Simulation summary

Crystal	Space group	System	Method	Result
(010)-oriented TaW surface	Cmmm	-	BEEF-vdW, on RPBE's structures	adsorption energy of O by BEEF-vdW -2.16 eV; adsorption energy of N by BEEF-vdW -2.02 eV; adsorption energy of N less that of O by BEEF-vdW 0.14 eV
(001)-oriented tetratantalum hafnium pentacarbide surface	I4/m	slab: large	BEEF-vdW, on RPBE's structures	adsorption energy of O by BEEF-vdW -0.38 eV